Calculations on a Pca2_1 Hf0.5Zr0.5O2 (011) slab in vacuum (8 cation layers) (polar axis c, Hf and Zr in alternate planes, at -1.5% biaxial strain, with 1 × (OH⁻ added on the positive face and H⁺ added on the negative face) per 36 Å² cell) with one-shot HSE06 on r2SCAN+rVV10 orbitals and geometries (remark: not checked against measurements) yield a surface energy (mean of both faces, relative to the equally strained crystal and free H2O at 0 K) of 1.06 J/m2, an energy relative to the bulk monoclinic (P21/c) phase without strain and free H2O at 0 K of 385.1 meV per cation and an energy of the equally strained crystal that it was cut from relative to the bulk monoclinic (P21/c) phase without strain of 83.9 meV per cation.
With HSE06 on r2SCAN+rVV10 geometries, we obtain for a free-standing (100) film of 6 cation layers cut from monoclinic (P21/c) ZrO2 (with 2 HF taken up on each face per 28 Å² cell) (remark: not checked against measurements) a surface energy (mean of both faces, relative to the crystal and free HF at 0 K) of -0.72 J/m2, an energy relative to the bulk monoclinic (P21/c) phase and free HF at 0 K of -207.1 meV per cation and an energy change from the bare film (per HF taken up, negative if favorable) of -2.025 eV.
With one-shot HSE06 on r2SCAN+rVV10 orbitals and geometries, we obtain for a free-standing (101) film of 12 cation layers cut from polar orthorhombic (Pca21) HfO2 (polar axis c, with 1 × (F⁻ added on the positive face and O replaced by F on the negative face) per 36 Å² cell) (remark: not checked against measurements) a surface energy (mean of both faces, relative to the crystal and free HF and H2O at 0 K) of 1.03 J/m2, an energy relative to the bulk monoclinic (P21/c) phase and free HF and H2O at 0 K of 266.9 meV per cation, an energy of the crystal that it was cut from relative to the bulk monoclinic (P21/c) phase of 71.9 meV per cation, an energy change from the bare film (per pair of charges put on the faces, taking up HF and giving off H2O, negative if favorable) of -4.645 eV and a change in ionisation energy from the bare film (from the bulk band edge, mean of both faces) of 0.54 eV.
With r2SCAN+rVV10, we obtain for an isolated slab of 6 cation layers cleaved from bulk rutile TiO2 (P42/mnm) along the (100) plane (2×2 cell, with 2 × (O added as a peroxide) on each face per 54 Å² cell) (remark: not checked against measurements) a surface energy (mean of both faces, relative to the crystal and free O2 at 0 K) of 1.36 J/m2, an energy change from the bare film (per O added as a peroxide, taking up O2, negative if favorable) of 0.328 eV, a magnitude of the difference between its faces' vacuum levels of 0.02 eV and a change in ionisation energy from the bare film (from the bulk band edge, mean of both faces) of 0.06 eV.
Calculations on a free-standing (110) film of 8 cation layers cut from zinc blende (F-43m) GaN (indexed on a 4.5 × 4.5 × 4.5 Å cell, bare) with HSE06 on r2SCAN+rVV10 geometries (remark: not checked against measurements) yield a surface energy (mean of both faces) of 1.93 J/m2, an energy relative to the bulk wurtzite (P63mc) phase of 449.7 meV per cation, an energy of the crystal that it was cut from relative to the bulk wurtzite (P63mc) phase of 18.1 meV per cation and a magnitude of the difference between its faces' vacuum levels of 0.00 eV.
Calculations on a free-standing (100) film of 6 cation layers cut from β (C2/m) Ga2O3 (indexed on a 12.2 × 3.0 × 5.8 Å cell, 2×1 cell, with 2 × (O replaced by NH) on each face per 35 Å² cell) with r2SCAN+rVV10 (remark: not checked against measurements) yield a surface energy (mean of both faces, relative to the crystal and free NH3 and H2O at 0 K) of 1.25 J/m2, an energy relative to the bulk β (C2/m) phase and free NH3 and H2O at 0 K of 230.5 meV per cation and an energy change from the bare film (per O replaced by NH, taking up NH3 and giving off H2O, negative if favorable) of 0.402 eV.
Calculations on the 6-cation-layer free-standing (100) slab of C2/m θ-Al2O3 (indexed on a 11.8 × 2.9 × 5.6 Å cell, 2×1 cell, with 2 HF taken up on each face per 33 Å² cell) with r2SCAN on r2SCAN+rVV10 geometries (remark: not checked against measurements) yield a surface energy (mean of both faces, relative to the crystal and free HF at 0 K) of -0.40 J/m2, an energy relative to the bulk α (corundum, R-3c) phase and free HF at 0 K of -13.0 meV per cation, an energy of the crystal that it was cut from relative to the bulk α (corundum, R-3c) phase of 54.6 meV per cation and an energy change from the bare film (per HF taken up, negative if favorable) of -1.216 eV.